- ordered Hf0.5Zr0.5O2 (Pc), Va_{O}–La_{Hf} pair, polar orthorhombic phase, Hf and Zr in alternate (001) planes, charge +2, spin 1/2, on the O site with 2 Hf and 1 Zr at a mean 2.11 Å, about C1 symmetry, nucleus: Zr with 7 O at 2.05 to 2.23 Å, 3.16 Å from the atom with the most spin: r2SCAN on HSE06 geometries (remark: the defect's images may have set the spin's place; the isotropic part lacks core polarization; in a test radical the isotropic part was over 25% off the all-electron value) axial hyperfine parameter b of ⁹¹Zr (defined by A∥ = a + 2b) -0.35 MHz
- monoclinic zirconia (P21/c), N_{O}–Mg_{Zr} pair, charge 0, spin 1/2, on the O site with 3 Zr at a mean 2.09 Å, about C1 symmetry, nucleus: Zr with 6 O at 2.11 to 2.22 Å and 1 N at 2.24 Å, 2.24 Å from the atom with the most spin: DD-PBE0 on HSE06 geometries (remark: the isotropic part lacks core polarization) axial hyperfine parameter b of ⁹¹Zr (defined by A∥ = a + 2b) 0.68 MHz